At the HSE06 level, D019 Ir<sub>3</sub>Mo (remark: not checked against measurements) shows a total Fermi surface area, summed over both spins of 32.0 Å⁻², an average Fermi velocity of 6.51 ×10⁵ m/s and a g(E<sub>F</sub>), electronic density of states per atom at the Fermi level of 0.475 states/(eV atom).
According to transition-state theory on optB88-vdW//r²SCAN+rVV10, RuO4 adsorbed on a full inhibitor layer of pyridine (bound by pyridine → pyridine*; 2.5 per nm²), less one molecule per cell, on bare Ru(0001) slab (supercell area 1.57 nm², p<sub>gas</sub> = 10 Pa) (remark: not checked against measurements; with estimated vibrations) has a log10(θ) at adsorption-desorption equilibrium for the intact molecule, 250 °C, reactions ignored of 0.0.
At the r²SCAN level, a freestanding 0.99 nm (110) film of copper dialuminide (space group No. 140) (9 atomic planes, both surfaces truncated at the Al plane 1.35 Å above the next Al plane) (remark: not checked against measurements) shows an energy ΔE above the bulk crystal at T = 0 K with Al metal as the reservoir for atoms in excess of stoichiometry of 0.205 eV per atom and an E<sub>excess</sub>/A<sub>nominal</sub> at 0 K (surplus atoms vs. metallic Al) of 1.13 J/m2.
According to ωB97X-D3(BJ), the reactant complex of the gas-phase reaction MoH2Cp2 + Si(OH)(OSiH3)3 → MoHCp2(OH) + SiH(OSiH3)3 (singlet; second reactant: a molecular model of a lone silanol; surface modeled: silica) has a Si–H distance (bond formed in the reaction) of 2.92 Å and a Mayer bond order (MBO) of the Si–H bond created during the reaction of 0.03.
At the PBEsol at r²SCAN's lattice level, a silicon interstitial (Si<sub>i</sub>) in quartz (silicon dioxide) (space group No. 154) (charge +4, C1 symmetry, local vibrational mode: the only one found about its light atoms, mostly of atoms other than the defect's Si, in a phonon gap) (remark: its lab check passed, but had no case like this; further local modes may be missing) shows a harm. freq. of 905 cm⁻¹.
According to CCSD(T)//ωB97X-D3(BJ), the gas-phase dissociative electron attachment e⁻ + AlH(SMe) → AlH⁻ + SMe (remark: not checked against measurements) has a thermodynamic threshold energy at 0 K of 2.16 eV.
According to r²SCAN, S substituting for Si at the (211) twin boundary in C11b WSi2 (one solute atom per 0.85 nm²) (remark: not checked against measurements) has a Δ(2γ_int) per solute atom in the Rice-Wang model, solute in the as-cleaved position (negative = embrittling) of -1.82 eV, a change in ideal work of separation per area, solute remaining where cleavage leaves it of -0.34 J/m2 and an E<sub>seg</sub>^FS (substitutional in bulk WSi<sub>2</sub> → as-cleaved surface site, negative = bound) of -3.22 eV.
At the PBEsol on HSE06 geometries level, Al on Si's site next to a vacancy of Si in diamond cubic Si (space group Fd-3m) (charge -1, spin 1, about D3d symmetry, nucleus: Si with 4 Si at 2.34 to 2.36 Å, 2.35 Å from the atom with the most spin, mean of 12 alike) (remark: the ground state is unsure) shows a net unpaired spin inside the atomic Voronoi polyhedron of 0.022 electrons.
According to PBE0-D3(BJ), the gas-phase reaction In(NEt2)3 → InH(NEt2)2 + EtN=CHMe (remark: not checked against measurements) has a ΔH‡ (298 K), one step of 140.2 kJ mol⁻¹ and a Δ‡S (one step, 298 K, 1 bar) of -11 J/(mol K).
According to r²SCAN+rVV10, t-Hf<sub>0.5</sub>Zr<sub>0.5</sub>O<sub>2</sub>:Er (P42/nmc) with 6.25% Er on the cation sublattice and 1.56% charge-compensating V_O on the O sublattice (zero stress, one Hf<sub>15</sub>Zr<sub>15</sub>Er<sub>2</sub>O<sub>63</sub> special quasirandom structure (SQS)) (remark: this method missed its lab check) has a one third of the trace of the static dielectric tensor at fixed strain of 46.4, a smallest principal component of the clamped static dielectric tensor of 20.4, an intermediate principal component of the static permittivity tensor (clamped) of 53.9 and a largest principal low-frequency dielectric constant, clamped (fixed strain) of 64.7.
According to rev-vdW-DF2//PBE0-D3(BJ), the gas-phase reaction Al(CH3CH(CH3)O)(N(CH3)2)2 → AlH(CH3CH(CH3)O)(N(CH3)2) + CH3NCH2 (remark: the same calculation in ωB97M-V missed its lab check on main-group barriers) has an enthalpy of activation at 298 K for a single step of 154.5 kJ mol⁻¹.
According to DD-RSH-CAM, gold replacing hafnium (Au<sub>Hf</sub>) in hafnia (space group No. 29) has a most positive stable charge of 1 e and a minimum stable charge state of -3 e.
At the CCSD(T)//ωB97X-D3(BJ) level, gaseous TeHPh (name: hydrido(phenyl)tellurium) (remark: not checked against measurements; the ion is at best metastable) shows an adiabatic EA of -0.07 eV and a VDE of the anion of 0.56 eV.
At the LAK on r²SCAN geometries level, an O atom (of a hydroxyl; neighbours In at 2.23 Å (which has 6 O), In at 2.35 Å (6 O), In at 2.41 Å (6 O); H at 0.971 Å; 0.97 Å from the defect) at interstitial H (charge +1; as a hydroxyl; nearest metals In at 2.5 Å, In at 2.6 Å, In at 2.6 Å, In at 2.9 Å and In at 3.1 Å) in amorphous indium gallium zinc oxide with an atomic ratio of In:Ga:Zn = 10:1:1 (remark: such values missed their lab check; a learned potential made the glass) shows a NQCC C_Q for ¹⁷O of -6.82 MHz and an electric field gradient asymmetry parameter of 0.36.
At the HSE06-D3(BJ)//r²SCAN+rVV10 level, the reaction Y* + Al(CH3)3(g) → [1 Al in Y's place]* + Y(CH3)3(g) at a top Y atom (originally bonded to 5 O) on clean Y<sub>2</sub>O<sub>3</sub>(111), bixbyite (D5_3) structure (A = 1.94 nm² per surface cell) (remark: not checked against measurements) shows a conversion reaction energy of 3.67 eV.
At the PBEsol level, germanium on a lattice site (Ge<sub>Ir</sub>) in iridium (remark: this method missed its lab check) shows an elastic dipole P, with P<sub>ij</sub> = P δ<sub>ij</sub> (positive for expansion of the host) of 0.8 eV.
According to RPBE on rescaled r²SCAN geometries, a freestanding 0.71 nm (110) film of aluminum (space group No. 225) (d = 5 ML, current parallel to [1-10], T = 300 K) (remark: not checked against measurements) has a ballistic conductance per width G/W at -0.2 eV relative to the Fermi level of 12.4 G₀/nm, a ballistic conductance per width G/W at -0.1 eV relative to the Fermi level of 12.1 G₀/nm, a ballistic conductance per width G/W at +0.1 eV relative to the Fermi level of 12.9 G₀/nm and a ballistic conductance per width G/W at +0.2 eV relative to the Fermi level of 13.5 G₀/nm.
According to rev-vdW-DF2, Ni(tmeda)Cl<sub>2</sub>* + Al(C<sub>2</sub>H<sub>5</sub>)<sub>2</sub>* → Ni(tmeda)Cl* + Al(C<sub>2</sub>H<sub>5</sub>)<sub>2</sub>Cl* on the Al/Ni-terminated NiAl(110) surface (tmeda: tetramethylethylenediamine) (remark: this method missed its lab check; further bonds break past the saddle) has an E<sub>act</sub> vs. separately adsorbed reactants of 0.21 eV.
At the HSE06 ΔSCF on r²SCAN geometries level, the fluorine–copper complex (F<sub>O</sub>–Cu<sub>Zn</sub>) in zinc(II) oxide (charge 0, atom: Zn with 3 O at 1.93 to 1.94 Å and 1 F at 2.08 Å, 2.1 Å from the defect) (remark: such values missed their lab check, which had only other elements) shows a Zn 2p binding energy shift with respect to the pristine bulk of 0.51 eV.
At the r²SCAN level, a nitrogen interstitial defect (N<sub>i</sub>) in HZO (space group No. 7) (-1 charge state, polar o-phase, Hf and Zr ordered on alternate (001) planes, O site with O–Zr = 2.04–2.16 Å (×2) and O–Hf = 2.13 Å (×1)) shows a Bader atomic charge at a single Hf site (distance to defect centre: 4.9 Å) of 2.65 e.
At the PBEsol level, tin replacing carbon (Sn<sub>C</sub>) in 4H-silicon carbide (space group No. 186) (polytype: 4H, site: C (hexagonal), charge: +2 e) (remark: rough, as its electronic state depends on the k-points; the force constants are rough; sensitive to a small gap between the defect's levels) shows a smallest eigenvalue of the on-site force-constant matrix of Sn of 11.6 eV/Å², an on-site force constant of Sn along the intermediate principal axis of 21.5 eV/Å² and a maximum principal value of the onsite force-constant tensor Φ<sub>ii</sub> of the tin atom of 24.0 eV/Å².
At the rev-vdW-DF2 level, cleavage of hydrogen from surface-bound CH<sub>3</sub>CH(CH<sub>3</sub>)NH, with CH<sub>3</sub>CH(CH<sub>3</sub>)N and H both staying adsorbed, on CoSi<sub>2</sub>(111) terminated by silicon (remark: not checked against measurements) shows a reaction energy with each species adsorbed separately of 0.75 eV.
At the RPBE//r²SCAN+rVV10 level, a neutral Ga atom on Si's site in clean Si(001)-(2×1) surface (lateral cell area of 2.36 nm²) (remark: r2SCAN+rVV10 missed its lab check; may include the trapping of the dopant's carrier) shows a segregation energy from the ninth to the top atomic layer, negative if favourable of -1.10 eV, an E<sub>seg</sub>(9→2), negative = favourable of -0.47 eV, a ΔE<sub>seg</sub> (L9 → L3, trough site between dimer rows), <0 favourable of -0.32 eV, an E<sub>seg</sub>, 9th → 3rd layer, under a dimer row (negative if favorable) of -0.51 eV, a ΔE<sub>seg</sub> (L9 → L4, trough site between dimer rows), <0 favourable of -0.17 eV and an energy change on moving the atom from the ninth to the sixth layer of 0.00 eV.
At the transition-state theory on r²SCAN+rVV10 (no better than guessing on published processes) level, the initial uptake of MoCl5 after the inhibitor bis(dimethylamino)dimethylsilane (100 Pa; a full layer wherever it stays) on clean C54 TiSi<sub>2</sub>(001) versus amorphous SiO<sub>2</sub> with 4.1 OH groups per nm² (partial pressure of the precursor: 10 Pa) (remark: this method missed its lab check on sticking probabilities; first steps on ideal surfaces, not a film's selectivity; one patch of a glass that a learned potential made; the slab has a lower form; this approach missed its lab check on selectivity) shows a decimal log of the ratio of uptake rates on TiSi<sub>2</sub>(001) and on SiO<sub>2</sub> at 250 °C of 6.8.